Simulation summary

amorphous Si2N2O with 1.7 NH2, 3.4 OH and 3.4 NH per nm², reaction O-H* + Si3H8 → O-SiH2(SiH3)* + SiH4, 1.18 nm² cell | r²SCAN+rVV10 (remark: this method missed its lab check on barriers; its edge-sharing tetrahedra may be unusually reactive; one patch of a glass that a learned potential made; the slab has a lower form) | E_a from the adsorbed state: 1.61 eV | transition-state energy relative to the separated reactants: 1.03 eV
amorphous HfO2 film surface with an areal OH density of 6.7/nm², reaction O-H* + PH3 → O-PH2* + H2, simulation cell cross-section 1.19 nm² | HSE06-D3(BJ)//r²SCAN+rVV10 (remark: r2SCAN+rVV10 missed its lab check on barriers; a lower path may exist; one patch of a glass that a learned potential made) | E_a from the adsorbed state: 2.48 eV | transition-state energy relative to the separated reactants: 1.78 eV